O vacancy capturing one H in amorphous In-Ga-O (In:Ga = 2:1), averaged over 9 sites with neighbourhood 2 In + 1 Ga
functional: HSE06
remark: a learned potential made the glass; not checked against measurements; leaves out levels buried in the valence band; some of its traps are shallow in r2SCAN, and may ionise in a larger cell
occupied KS defect level relative to the CBM, charge state -1: -0.69 eV

hydrogen interstitial defect in a-In-Sn-O, In/Sn = 9/1, site mean
functional: r2SCAN
remark: a learned potential made the glass; not checked against measurements; leaves out levels buried in the valence band, so may be too shallow; some of its traps are shallow in r2SCAN, and may ionise in a larger cell
εKS − ε_CBM for the occupied defect state, charge -1, hydroxyl with two trapped electrons beside it: 0.03 eV

oxygen vacancy in amorphous Sn–Zn–O (Sn:Zn = 1:2), 5-site average, 2 Sn + 2 Zn around O
functional: HSE06
remark: a learned potential made the glass; probably too shallow; leaves out levels buried in the valence band; some of its traps are shallow in r2SCAN, and may ionise in a larger cell
occupied KS defect level relative to the CBM, charge state 0: -1.40 eV

an O vacancy holding one H in amorphous Al-Sn-Zn oxide (Al:Sn:Zn = 1:2:4), mean over sites
functional: HSE06
remark: a learned potential made the glass; not checked against measurements; leaves out levels buried in the valence band, so may be too shallow; some of its traps are shallow in r2SCAN, and may ionise in a larger cell
occupied KS defect level relative to the CBM, charge state -1: -1.02 eV